Calculated properties

[rev-vdW-DF2//r2SCAN+rVV10] clean TiN(100) surface, inhibitor layer of thiophene (bound by thiophene → C4H3S* + ½ H2), lateral cell area: 1.78 nm² (remark: r2SCAN+rVV10 missed its lab check on layers' densities and losses; its electronic state is in doubt; this layer may not form): saturation uptake per unit area, until sites run out or further molecules gain over 0.5 eV less than the first = 3.9 molecules per nm²
[optB88-vdW//r2SCAN+rVV10] amorphous Al2O3 with 7.2 OH per nm², inhibitor layer of methanethiol (bound by MeSH + OH* → CH3S* + H2O), 1.11 nm² cell (remark: r2SCAN+rVV10 missed its lab check on layers' densities and losses; one patch of a glass that a learned potential made; the full layer is unfavourable at 200 °C and 100 Pa; the slab has a lower form): saturation uptake per unit area, until sites run out or further molecules gain over 0.5 eV less than the first = 5.4 molecules per nm²
[RPBE//r2SCAN+rVV10] bare Mo(110), inhibitor layer of pyridine (bound by pyridine → C5H4N* + ½ H2), 1.54 nm² cell (remark: r2SCAN+rVV10 missed its lab check on layers' densities and losses): saturation uptake per unit area, until sites run out or further molecules gain over 2.0 eV less than the first = 3.9 molecules per nm²
[optB88-vdW//r2SCAN+rVV10] amorphous TiO2 film surface with an areal OH density of 4.1/nm², inhibitor layer of acetylacetone (enol) (bound by Hacac + OH* → C5H7O2* + H2O), lateral cell area: 1.46 nm² (remark: r2SCAN+rVV10 missed its lab check on layers' densities and losses; one patch of a glass that a learned potential made; sensitive to the site): saturation uptake per unit area, until sites run out or further molecules gain over 1.0 eV less than the first = 2.7 molecules per nm²
[r2SCAN+rVV10] amorphous InGaZnO4 film surface with an areal OH density of 6.9/nm², inhibitor layer of aniline (bound by aniline + OH* → C6H6N* + H2O), lateral cell area: 1.16 nm² (remark: this method missed its lab check on layers' densities and losses; one patch of a glass that a learned potential made; sensitive to the site; the slab has a lower form): saturation uptake per unit area, until sites run out or further molecules gain over 0.7 eV less than the first = 4.3 molecules per nm²
[r2SCAN+rVV10] methylated amorphous SiO2 with 2.8 × 10¹⁴ Si-CH3/cm² and 1.4 × 10¹⁴ OH/cm² (SiOCH model), inhibitor layer of trimethoxy(phenyl)silane (bound by SiPh(OMe)3 + H* → SiC8H11O2* + CH4O), lateral cell area: 1.45 nm² (remark: this method missed its lab check on layers' densities and losses; another form might fill its gaps; one patch of a glass that a learned potential made; the slab may have a lower form; this layer may not form): saturation uptake per unit area, until sites run out or further molecules gain over 0.5 eV less than the first = 0.7 molecules per nm²
[RPBE//r2SCAN+rVV10] clean W(110), inhibitor layer of benzotriazole (bound by benzotriazole → C6H5N3*), lateral cell area: 1.48 nm² (remark: r2SCAN+rVV10 missed its lab check on layers' densities and losses; sensitive to the site): saturation uptake per unit area, until sites run out or further molecules gain over 2.0 eV less than the first = 2.0 molecules per nm²
[rev-vdW-DF2//r2SCAN+rVV10] clean Ru(0001), inhibitor layer of 1,3-diisopropylimidazol-2-ylidene (bound by IiPr → C9H15N2* + ½ H2), lateral cell area: 1.57 nm² (remark: r2SCAN+rVV10 missed its lab check on layers' densities and losses): saturation uptake per unit area, until sites run out or further molecules gain over 2.0 eV less than the first = 1.9 molecules per nm²
[r2SCAN+rVV10] a-Si3N4 with an areal density of 4.3 per nm² for NH2 and 4.3 per nm² for NH, inhibitor layer of octylphosphonic acid (bound by OctPO3H2 + NH2* → PC8H18O3* + NH3), lateral cell area: 1.16 nm² (remark: this method missed its lab check on layers' densities and losses; one patch of a glass that a learned potential made; the slab has a lower form): saturation uptake per unit area, until sites run out or further molecules gain over 1.0 eV less than the first = 4.3 molecules per nm²
[r2SCAN+rVV10] Cu2O(100) with 5.6 bridging OH/nm² (model of native copper oxide), inhibitor layer of 3-hexyne (bound by hexyne + H* → C6H11*), lateral cell area: 1.43 nm² (remark: this method missed its lab check on layers' densities and losses; this layer may not form): saturation uptake per unit area, until sites run out or further molecules gain over 0.5 eV less than the first = 2.8 molecules per nm²
[RPBE//r2SCAN+rVV10] clean (010) surface of orthorhombic NiSi (Pnma, b < a and b < c), inhibitor layer of aniline (bound by aniline → C6H6N* + H*), lateral cell area: 1.13 nm² (remark: r2SCAN+rVV10 missed its lab check on layers' densities and losses; the slab has a lower form): saturation uptake per unit area, until sites run out or further molecules gain over 1.0 eV less than the first = 1.8 molecules per nm²
[RPBE//r2SCAN+rVV10] clean Cu(110), inhibitor layer of aniline (bound by aniline → C6H6N* + ½ H2), lateral cell area: 1.08 nm² (remark: r2SCAN+rVV10 missed its lab check on layers' densities and losses): saturation uptake per unit area, until sites run out or further molecules gain over 0.9 eV less than the first = 3.7 molecules per nm²
[r2SCAN+rVV10] amorphous HfO2 with 6.7 OH per nm², inhibitor layer of diethyl sulfide (bound by Et2S → Et2S*), 1.19 nm² cell (remark: this method missed its lab check on layers' densities and losses; one patch of a glass that a learned potential made; this layer may not form): saturation uptake per unit area, until sites run out or further molecules gain over 0.5 eV less than the first = 2.5 molecules per nm²
[rev-vdW-DF2//r2SCAN+rVV10] bare Pt(111), inhibitor layer of trimethoxy(propyl)silane (bound by Si(nPr)(OMe)3 → SiC6H15O3* + ½ H2), 1.67 nm² cell (remark: r2SCAN+rVV10 missed its lab check on layers' densities and losses): saturation uptake per unit area, until sites run out or further molecules gain over 0.5 eV less than the first = 1.8 molecules per nm²
[ωB97M-V//r2SCAN+rVV10] Si(100)-(2×1) with one Si–OH and one Si–H per dimer and all Si–OH sites along the same edge of the row, inhibitor layer of butanethiol (bound by BuSH + OH* → C4H9S* + H2O), lateral cell area: 1.18 nm² (remark: r2SCAN+rVV10 missed its lab check on layers' densities and losses; this layer may not form): saturation uptake per unit area, until sites run out or further molecules gain over 0.5 eV less than the first = 3.4 molecules per nm²
[rev-vdW-DF2//r2SCAN+rVV10] bare (001) face of TiSi2 in the C54 structure (Strukturbericht notation), inhibitor layer of bis(dimethylamino)dimethylsilane (bound by SiMe2(NMe2)2 → SiC4H12N* + C2H6N*), lateral cell area: 1.57 nm² (remark: r2SCAN+rVV10 missed its lab check on layers' densities and losses; the slab has a lower form): saturation uptake per unit area, until sites run out or further molecules gain over 0.6 eV less than the first = 1.3 molecules per nm²
[optB88-vdW//r2SCAN+rVV10] hydroxylated rutile SnO2(110), with 4.7 terminal OH and 4.7 bridging OH per nm², inhibitor layer of butanethiol (bound by BuSH + OH* → C4H9S* + H2O), lateral cell area: 1.29 nm² (remark: r2SCAN+rVV10 missed its lab check on layers' densities and losses; this layer may not form): saturation uptake per unit area, until sites run out or further molecules gain over 0.5 eV less than the first = 3.1 molecules per nm²
[HSE06-D3(BJ)//r2SCAN+rVV10] amorphous Ta2O5 film surface with an areal OH density of 4.7/nm², inhibitor layer of ethanol (bound by EtOH + OH* → C2H5O* + H2O), lateral cell area: 1.27 nm² (remark: r2SCAN+rVV10 missed its lab check on layers' densities and losses; one patch of a glass that a learned potential made; the slab has a lower form): saturation uptake per unit area, until sites run out or further molecules gain over 0.7 eV less than the first = 4.7 molecules per nm²